Calculations on one H2O molecule in amorphous-phase MgSiO3 (lowest-energy solute site in one amorphous cell, centred 1.61 Å from the nearest atom of the solute-free host, minimum solute–host separation r(H–O) = 1.29 Å) with r²SCAN on r²SCAN+rVV10 geometries (remark: not checked against measurements; a learned potential made the glass; bonds of the glass change; for the intact gas, which may also react with the glass) yield an incorporation energy relative to the isolated gas species (negative if bound) of -1.37 eV.
Calculations on Sn incorporated on the C sublattice in NbC (#225) (chemical-potential range limited by precipitation of the pure elements or by vacancies forming spontaneously, without other compounds as competing phases) with optB86b-vdW on r²SCAN geometries (remark: not checked against measurements) yield a solution energy of Sn under Nb-rich conditions, relative to bulk Sn of 6.97 eV and a solution energy of Sn under C-rich conditions, relative to bulk Sn of 7.10 eV.
With RPBE on rescaled r²SCAN geometries, we obtain for one C atom captured by the N monovacancy in TiAlN2 (#141) (C next to 3 Al and 3 Ti, including the vacancy's formation, C taken from diamond, removed N referred to the pure element) (remark: not checked against measurements) a heat of solution without zero-point correction of 1.55 eV.
Calculations on one P atom captured by the Al monovacancy in Ni3Al (#221) (P neighboring 12 Ni, incl. Al vacancy formation, μ_P from P2(g), μ_Al from pure Al) with RPBE on rescaled r²SCAN geometries (remark: not checked against measurements; run without spin, though r2SCAN would give the crystal moments) yield a heat of solution without zero-point correction of -0.06 eV and an impurity solution energy after r2SCAN zero-point correction of -0.06 eV.
With RPBE on rescaled r²SCAN geometries, we obtain for the P interstitial in CoAl (#221) (energetically most favorable site, gaseous P2 as the P reservoir) (remark: not checked against measurements; run without spin, though r2SCAN would give the crystal moments; the small cell strains the interstitial, raising its energy) a heat of solution without zero-point correction of 4.55 eV and an impurity solution energy after r2SCAN zero-point correction of 4.61 eV.
Calculations on one N atom captured by the Ta monovacancy in Ta2C (#164) (N in a Ta vacancy surrounded by 5 Ta and 1 C, C host atoms displaced from ideal sites, vacancy creation included, N supplied by NH3 decomposition to H2, removed Ta to pure Ta) with r²SCAN (remark: not checked against measurements) yield a heat of solution without zero-point correction of 3.96 eV and a zero-point-corrected energy of solution ΔE_sol of 3.55 eV.
Calculations on one Cl atom captured by the N monovacancy in Ti2CN (#141) (Cl adjacent to 6 Ti, 8 C, 4 N (vacancy creation included, Cl2(g) reservoir, removed N to the pure element)) with PBEsol on rescaled r²SCAN geometries (remark: not checked against measurements) yield a heat of solution without zero-point correction of 3.33 eV and an impurity solution energy after r2SCAN zero-point correction of 3.38 eV.
With r²SCAN+rVV10 on rescaled r²SCAN geometries, we obtain for the P interstitial in TaN (#189) (energetically most favorable site, gaseous P2 as the P reservoir) (remark: not checked against measurements; the small cell strains the interstitial, raising its energy) a heat of solution without zero-point correction of 3.71 eV and an impurity solution energy after r2SCAN zero-point correction of 3.78 eV.
With RPBE on r²SCAN geometries, we obtain for Y incorporated on the Al sublattice in V2AlC (#194) (remark: not checked against measurements) a solution energy of Y relative to bulk Y and bulk Al of 2.13 eV.
With optB86b-vdW on r²SCAN geometries, we obtain for K incorporated on the Rh sublattice in RhSi (#62) (remark: not checked against measurements) a solution energy of K relative to bulk K and bulk Rh of 5.64 eV.
With PBEsol on r²SCAN geometries, we obtain for Cr incorporated on the Si sublattice in NiSi (#62) (remark: not checked against measurements) a solution energy of Cr relative to bulk Cr and bulk Si of 2.39 eV.
Calculations on an Ni atom dissolved interstitially in amorphous Al3O3N (charge +3, Fermi level at the gap centre, ⟨lowest-energy site⟩ averaged over the simulation cells) with r²SCAN+rVV10 on r²SCAN geometries (remark: not checked against measurements; a learned potential made the glass; the glass settled further in some cells) yield an incorporation energy with respect to bulk Ni of 4.03 eV and a solution energy with a gas-phase Ni atom as reference of -0.82 eV.